{"compound": "amorphous Ga-Zn mixed oxide with a molar Ga-to-Zn ratio of 1:1", "system": "O atom (bonded to 1 Ga and 2 Zn; 2.90 Å from the defect) at an O vacancy holding one H (charge -1; as H on metal; the missing O was bonded to 2 Ga and 1 Zn; nearest metals Zn at 1.7 Å, Ga at 1.7 Å, Ga at 2.1 Å, Zn at 3.4 Å and Ga at 3.5 Å)", "method": "LAK on r²SCAN geometries", "remark": "such values missed their lab check; a learned potential made the glass; metals trap two of the electrons", "¹⁷O quadrupole coupling C_Q (eQV_zz/h) [MHz]": 4.64}
{"compound": "clean (2 × 1) Si(001) surface", "system": "gain peak (mostly the Ge-H stretch of GeH bonded to Ge and two Si) in the infrared difference spectrum (after less before, reacting groups only, field normal to the surface, 20 cm-1 line width) of the step SiHCl3(g) → SiCl3* + H* (at the two atoms of one dimer (bare Ge and bare Ge)), 2.4 nm² cell", "method": "r²SCAN+rVV10", "remark": "the product may have lower forms", "harm. freq. [cm^-1]": 2078}
{"compound": "amorphous In-Ga mixed oxide with a molar In-to-Ga ratio of 1:2", "system": "O atom (bonded to 1 In and 2 Ga at 1.82 to 2.12 Å), defect-free, quenched sample 8", "method": "r²SCAN with semicore states", "remark": "such values missed their lab check; a learned potential made the glass", "¹⁷O quadrupole coupling C_Q (eQV_zz/h) [MHz]": 5.01}
{"compound": "tungsten", "space_group": "Im-3m", "system": "ordered alloy with La on 1 of 16 W sites, neutral W15La cell of symmetry Pm-3m, in tension along [100], other stresses relaxed", "method": "DFT (r2SCAN)", "interatomic distance for the most elongated W–W neighbor pair under 0% tensile strain [Å]": 3.245, "interatomic distance for the most elongated W–W neighbor pair under 1% tensile strain [Å]": 3.282, "interatomic distance for the most elongated W–W neighbor pair under 2.5% tensile strain [Å]": 3.337, "interatomic distance for the most elongated W–W neighbor pair under 5% tensile strain [Å]": 3.432, "interatomic distance for the most elongated W–W neighbor pair under 7.5% tensile strain [Å]": 3.531, "interatomic distance for the most elongated W–W neighbor pair under 10% tensile strain [Å]": 3.651}
{"compound": "baddeleyite-type hafnia", "system": "S_O–In_Hf center, charge 0, spin 1/2, on the O site with 3 Hf at a mean 2.08 Å, about C1 symmetry, nucleus: O with 3 Hf at 2.08 to 2.14 Å, 2.99 Å from the atom with the most spin", "method": "r²SCAN on HSE06 geometries", "remark": "this charge is never the stable one; in a test radical the isotropic part was over 25% off the all-electron value", "¹⁷O isotropic hyperfine coupling constant [MHz]": -8.53, "¹⁷O dipolar hyperfine coupling T (A∥ = a_iso + 2T) [MHz]": -4.47}
{"compound": "IrCp(CO)2 adsorbed on Ir(211) precovered with 5.5 H per nm²", "system": "1.82 nm² cell", "method": "RPBE//rev-vdW-DF2", "remark": "the same calculation in rev-vdW-DF2 missed its lab check on clean surfaces; an adsorbate's ring lies on the surface, and has nearly left its metal", "surface binding energy of the adsorbate, Eb (negative if bound) [eV]": -1.15}
{"compound": "low-cristobalite SiO2(101) (single-silanol coverage: 4.9 nm⁻²)", "system": "band of the symmetric C-H stretch of CH3 bonded to O (one mode per cell) at the reacting site after the step O-HfCl3* + MeOH → O-HfCl2(OMe)* + HCl (earlier: HfCl4 binds at O-H and loses Cl as HCl), 1.6 nm² cell", "method": "r²SCAN+rVV10", "remark": "such values missed their lab check in r2SCAN+rVV10; the product may have lower forms", "harm. freq. [cm^-1]": 3003, "anharmonic wavenumber estimated from a Morse potential [cm^-1]": 2875, "harmonic wavenumber with deuterium substituted for hydrogen [cm^-1]": 2149}
{"compound": "aluminum nitride", "system": "N_i–Sc_Al center, charge +1, Cs symmetry, local vibrational mode: the only one, mainly a stretch of N-N", "method": "DFT (r2SCAN)", "KE(defect N)/KE(mode)": 0.54, "mode kinetic energy fraction on N at 1.26 Å from the defect's N": 0.46, "angle of the mode eigenvector to the crystallographic c axis at the defect's nitrogen atom [deg]": 82}
{"compound": "HfZrO4", "space_group": "Pc", "system": "vacancy of Hf, net spin 1 μB at charge -3 and 0 μB at charge -4", "method": "DD-r²SCAN", "remark": "one charge is never the lowest (negative U); the host also self-traps holes; such values missed their lab check", "vertical optical emission energy, defect to valence band, charge -4 before capture [eV]": 0.67, "vertical optical ionization energy, hole to the valence band, initial charge state -3 [eV]": 3.91}
{"compound": "reaction Si3H8* → SiH3SiH2* + SiH3* on Ni/Si-terminated NiSi(111) precovered with 1.9 dmap per nm²", "system": "1.54 nm² cell, dmap: 1-dimethylamino-2-propoxide", "method": "harmonic transition-state theory on optB88-vdW//rev-vdW-DF2", "remark": "the same calculation in rev-vdW-DF2 missed its lab check on clean surfaces' barriers; an adsorbed state may be short-lived; it may split as it lands; the layer has a lower arrangement that the search missed; getting through the layer probably has a higher barrier; only an estimate, as no saddle converged", "base-10 logarithm of the forward reaction rate constant in s⁻¹ at 200 °C": 1.1, "base-10 logarithm of the forward reaction rate constant in s⁻¹ at 300 °C": 2.7, "base-10 logarithm of the forward reaction rate constant in s⁻¹ at 400 °C": 3.8}
{"compound": "clean (110) facet of RuO2", "system": "ordered monolayer of the amine C6H7N (R-NH2 → RNH2*, R = phenyl)", "method": "r²SCAN+rVV10 on rev-vdW-DF2 geometries", "remark": "not checked against measurements; r2SCAN+rVV10's magnetism here may be an artefact; a small difference, which magnifies errors; at one density or more, without spin, though the layer may be magnetic", "differential reaction energy per molecule from 2.55 to 3.40 molecules/nm² (negative = favorable) [eV]": -1.5, "differential reaction energy per molecule from 3.40 to 5.10 molecules/nm² (negative = favorable) [eV]": -0.4}
{"compound": "bare tetragonal SrTiO3(001), SrO-ended", "system": "ordered monolayer of the sulfonic acid C12H26O3S (R-SO3H → RSO3* + H*, R = dodecyl, H* on a surface anion), 4.95 molecules per nm², 3 per cell", "method": "rev-vdW-DF2", "remark": "not checked against measurements", "energy of reaction per attached molecule starting from the unfunctionalised substrate and the gas (negative if downhill) [eV]": -3.40, "areal reaction energy ΔE/A (uncoated surface and gas as reference, ΔE < 0 favorable) [eV/nm²]": -16.8}
{"compound": "N_O near the a-HfO2/a-InGaZn4O7 interface", "system": "1.7 Å into the amorphous HfO2 from interface 2, at a site bonded to 3 Hf", "method": "hybrid DFT (HSE06)", "remark": "one site in one model; one charge is only metastable; includes a wider rearrangement of the stack; not converged with the cell's size; this method missed its lab check; includes rebonding", "energy of the vertical +3 → +4 charge transition level measured from the valence band edge of amorphous InGaZn4O7 [eV]": 0.16, "reorganization energy in the final charge state, q = +3 → +4 [eV]": 3.03, "mass-weighted atomic displacement on charge capture or emission, ΔQ (+4/+3) [amu^½ Å]": 22.8}
{"compound": "hydroxylated m-ZrO2(-111) with 4.5 bridging OH/nm²", "system": "band of the bend of OH bonded to two Zr (the lower in wavenumber of 2 such; one mode per cell) at the reacting site before the step O-H* + O-HfCl3* → (O)2HfCl2* + HCl (earlier: HfCl4 binds at O-H and loses Cl as HCl), 1.3 nm² cell", "method": "r²SCAN+rVV10", "remark": "such values missed their lab check in r2SCAN+rVV10", "harm. freq. [cm^-1]": 713, "harmonic wavenumber with deuterium substituted for hydrogen [cm^-1]": 523}
{"compound": "elementary step CH2NH2* → CHNH2* + H* on the Al/Cu-terminated η2-CuAl(001) surface, with cell axes ordered b < c < a", "method": "harmonic transition-state theory on r²SCAN+rVV10//rev-vdW-DF2", "remark": "the same calculation in rev-vdW-DF2 missed its lab check on barriers; a much lower path may exist", "base-10 logarithm of the forward reaction rate constant in s⁻¹ at 200 °C": -4.3, "base-10 logarithm of the forward reaction rate constant in s⁻¹ at 300 °C": -1.1, "base-10 logarithm of the forward reaction rate constant in s⁻¹ at 400 °C": 1.2, "log10 of the site-normalized backward rate constant in s⁻¹ at unit coverages, 300 °C": 6.8}
{"compound": "second intermediate in the aqueous cleavage of the Si-N bond of Si(NH2)2(OH)-N(SiH3)2 (a cluster model of silicon nitride) by HF with H3PO4", "system": "3 further explicit waters, etchant at 1 mol/L, its parts already together, associative path; at this point: adduct", "method": "B3LYP-D4/C-PCM", "Si–N distance to the leaving group [Å]": 1.745}
{"compound": "Si0.5Ge0.5(100)-(2×1), with one H on each dimer atom", "system": "etch step (*Ge)2(*SiH)Ge• + Cl2(g) → (*Ge)2(*SiH)GeCl + Cl(g) (the dangling bond taking Cl from Cl2), 1.22 nm² cell", "method": "r²SCAN+rVV10", "remark": "this method missed its lab check on barriers; no saddle was found; one random arrangement of the alloy; semilocal DFT tends to lower or remove radicals' barriers; the barrier from the intact adsorbed state is unknown", "activation energy relative to the start of the reaction path [eV]": 0.00}
{"compound": "gaseous HfF2Cl2", "system": "name: dichlorodifluorohafnium", "method": "binary-encounter-Bethe (BEB) theory on G0W0 levels//ωB97X-D3(BJ)", "remark": "not checked against measurements", "electron-impact total ionization cross section (TICS) at 15 eV [Å²]": 0.918, "electron-impact total ionization cross section (TICS) at 20 eV [Å²]": 3.66, "electron-impact total ionization cross section (TICS) at 30 eV [Å²]": 7.64, "electron-impact total ionization cross section (TICS) at 50 eV [Å²]": 11.1, "electron-impact total ionization cross section (TICS) at 70 eV [Å²]": 12.1, "electron-impact total ionization cross section (TICS) at 100 eV [Å²]": 12.1}
{"compound": "hafnium mononitride", "space_group": "Fm-3m", "system": "P trapped at a vacancy of N, P next to 6 Hf", "method": "DFT (r2SCAN)", "partial charge on phosphorus from Bader analysis [e]": -1.84, "V_Bader(P) [Å^3]": 17.8}
{"compound": "F on O's site in amorphous Ga-Zn oxide (Ga:Zn = 2:1)", "method": "HISS", "remark": "a learned potential made the glass; not checked against measurements", "standard deviation over sites of the Fermi level, counted upwards from the conduction band minimum, at which the ion takes two electrons and parts into a neutral O vacancy and a distant ion (charge +1) [eV]": 0.24}
{"compound": "amorphous In-Ga-Zn-O (In:Ga:Zn = 2:1:3)", "system": "Zn atom (bonded to 4 O; 3.84 Å from the defect) at an O vacancy holding one H (charge +1; as H on metal; the missing O was bonded to 3 In and 1 Zn; nearest metals In at 2.0 Å, Zn at 2.3 Å, In at 2.4 Å, In at 2.5 Å and Zn at 2.8 Å)", "method": "LAK on r²SCAN geometries", "remark": "such values missed their lab check; a learned potential made the glass", "C_Q(⁶⁷Zn) [MHz]": 44.6}
{"compound": "second activated complex formed as H3PO4 splits the aluminum–nitrogen bond of AlCl2(H2O)-NH2 (a cluster mimicking AlN) in aqueous solution", "system": "3 further explicit waters, etchant at 1 mol/L, a path on which the metal first binds the new group; at this point: 3 H transfers", "method": "ωB97M-V/SMD//B3LYP-D4", "Al-N Wiberg bond order (bond to the leaving group)": 0.39, "net atomic charge of the aluminum centre from intrinsic atomic orbitals [e]": 1.20, "q_IAO(leaving N) [e]": -0.80}
{"compound": "the reaction SiF2I* → SiF2* + I* on Co/Si-terminated CoSi2(110)", "method": "harmonic transition-state theory on RPBE//rev-vdW-DF2", "base-10 logarithm of the forward reaction rate constant in s⁻¹ at 200 °C": 11.0, "base-10 logarithm of the forward reaction rate constant in s⁻¹ at 300 °C": 11.4, "base-10 logarithm of the forward reaction rate constant in s⁻¹ at 400 °C": 11.6, "log10 of the site-normalized backward rate constant in s⁻¹ at unit coverages, 300 °C": 12.3}
{"compound": "Al0.75Sc0.25N in the flat-layer P6_3/mmc-type hexagonal structure (planarity imposed), cation sites 6.25% occupied by Zr and 2.08% vacant for charge neutrality", "system": "clamped to the wurtzite phase's (0001) plane at +1% biaxial strain, one quasi-random Al32Sc12Zr3N48 cell", "method": "DFT-PBEsol", "remark": "not checked against measurements", "energy above the wurtzite film [meV per formula unit]": 109.9}